AlN with dual cation substitution by Ca (8.33%) and Hf (8.33%) in the layered-hexagonal (h-BN-type) phase, layers held planar, Al40Ca4Hf4N48 SQS supercell, one configuration, coherent with wurtzite (0001) at -3% biaxial strain / r2SCAN+rVV10 / ECN of N 3.1 / mean bond length around N 1.806 Å